Simulation summary

The (101) surface of MnNbF6 (space group P-1) (ending in F over 2 F, from the bulk band edges) was studied in HSE, where its ionization potential equals 6.26 eV.
a (103)-oriented Ag3Ga2AlSe6 surface (space group No. 82) (outermost layer 3 Se, subsurface 3 Ga, from the bulk band edges) was studied in r²SCAN, where its electron affinity equals 4.68 eV.
a (110)-oriented melilite-type Ca2ZnGe2O7 surface (outermost layer Ca, subsurface 2 O, from the bulk band edges) was studied in HSE, where its ionization potential equals 7.62 eV.
a (010)-oriented ScNbIr2Sb2 surface (space group No. 31) (outermost layer ScSb, subsurface Ir) was studied in r²SCAN, where its outer atoms move out from slab middle (Sc) equals -0.08 Å and its outer atoms move out from slab middle (Sb) equals 0.14 Å.
The V(Se) defect in YScO2Se (space group No. 11) was studied in DD-RSH-CAM (remark: further charges may be stable), where its transition level above valence band (+2/+1) equals 2.02 eV, its transition level below conduction band (+2/+1) equals 1.81 eV, its transition level above valence band (+1/0) equals 2.75 eV and its transition level below conduction band (+1/0) equals 1.08 eV.
6H-perovskite Ba3YIr2O9 was studied in r²SCAN, where its magnetic moment equals 0.06 μB/atom.
A disordered solid solution of CuxAg1−xGaSe2 (x = 0.5) (space group No. 122) was studied in r²SCAN, where its mean nearest neighbour distances (Cu–Se) equals 2.43 Å and its mean nearest neighbour distances (Ag–Se) equals 2.62 Å.
a (110)-oriented BaYF5 surface (space group No. 15) (outermost layer F, subsurface Ba, from the bulk band edges) was studied in HSE, where its ionization potential equals 8.90 eV.
The (11-2) surface of La6As3PS2 (space group C2/m) (ending in La6As3PS2 over La6As3PS2) was studied in r²SCAN+rVV10, where its tensile surface stress averaged over directions equals 1.1 N/m.
The V(Si) defect in BaSi6ON8 (space group No. 44) (4d position, fractional coordinates 0, 0.34, 0.46) was studied in r²SCAN with HSE06 band edges, where its transition level above valence band (-3/-4) equals 2.91 eV and its transition level below conduction band (-3/-4) equals 2.71 eV.
Ga on Sn's site in MgGa2SnAs4 (space group I-42m) (in the growth that favours it most) was studied in r²SCAN+rVV10 with HSE06 band edges, where its formation energy with Fermi level at valence band top (charge +1) equals 1.31 eV, its formation energy with Fermi level at valence band top (charge 0) equals 0.99 eV and its formation energy with Fermi level at valence band top (charge -1) equals 1.01 eV.
Within r²SCAN, a (111)-oriented B2 LaHg surface (outermost layer La, subsurface Hg) is found to have a work function of 2.46 eV.
A neutral Sr vacancy in Sr2CoTeO6 (space group P21/c) (Sr-rich) was studied in r²SCAN+U, where its change of net moment equals 0.0 μB.
The V(O) defect in CsTaB2O6 (space group No. 31) (at (0, 0.04, 0.38) on Wyckoff site 2a, growth optimized to form this defect) was studied in r²SCAN with HSE06 band edges (remark: further charges may be stable), where its formation energy with Fermi level in mid gap equals -1.21 eV.
Within HSE, a (100)-oriented La2Ti4O11 surface (space group No. 15) (outermost layer O, subsurface La, from the bulk band edges) is found to have an ionization potential of 7.35 eV.
Within r²SCAN with HSE06 band edges, the Ni(Ta) defect in Ca2Ta2O7 (calcium pyrotantalate) (space group No. 12) (remark: further charges may be stable) is found to have a transition level above valence band (-1/-2) of 2.91 eV, a transition level below conduction band (-1/-2) of 3.33 eV, a transition level above valence band (-2/-3) of 5.08 eV and a transition level below conduction band (-2/-3) of 1.17 eV.